Computed values

Al(CH3CH(CH2)CH3)2I → Al(CH3CH(CH2)CH3)2 + I (all species adsorbed, Al3Ta(110), Al termination) by harmonic transition-state theory on rev-vdW-DF2 (remark: this method missed its lab check on barriers; a lower path, on which other bonds change too, may exist) -> log10 of the forward rate coefficient in s⁻¹ at 200 °C 6.9, log10 of the forward rate coefficient in s⁻¹ at 300 °C 7.9, log10 of the forward rate coefficient in s⁻¹ at 400 °C 8.7, log10 kb (s⁻¹ per site, unit coverages) at 300 °C 7.4, log10 of the fraction of gas-phase collisions with the surface that lead to reaction at 300 °C 0.0
surface reaction cyclo[CH2CH2CHCHCH](ads) → CpH(ads) + H(ads) on Co/Si-terminated CoSi2(110) by harmonic transition-state theory on RPBE//rev-vdW-DF2 (remark: the barrier may be too low, as DFT didn't follow the whole path) -> log10 of the forward rate coefficient in s⁻¹ at 200 °C 5.1, log10 of the forward rate coefficient in s⁻¹ at 300 °C 6.4, log10 of the forward rate coefficient in s⁻¹ at 400 °C 7.3, log10 kb (s⁻¹ per site, unit coverages) at 300 °C 7.1
reaction Si(CH3)2(N(C(CH3)(NCH3))(CH3))* → Si(CH3)(N(C(CH3)(NCH3))(CH3))* + CH3* on Ru(0001) by harmonic transition-state theory on RPBE//rev-vdW-DF2 -> log10 of the forward rate coefficient in s⁻¹ at 200 °C 9.7, log10 of the forward rate coefficient in s⁻¹ at 300 °C 10.3, log10 of the forward rate coefficient in s⁻¹ at 400 °C 10.7, log10 kb (s⁻¹ per site, unit coverages) at 300 °C 5.3
reaction cyclo[C(CCH2)CCHCHCH]* → cyclo[CCCHCHCH]* + CH2C* on Ru/Si-terminated CsCl-type RuSi(110) by harmonic transition-state theory on rev-vdW-DF2 (remark: this method missed its lab check on barriers) -> log10 of the forward rate coefficient in s⁻¹ at 200 °C -3.7, log10 of the forward rate coefficient in s⁻¹ at 300 °C -0.7, log10 of the forward rate coefficient in s⁻¹ at 400 °C 1.4, log10 kb (s⁻¹ per site, unit coverages) at 300 °C 6.9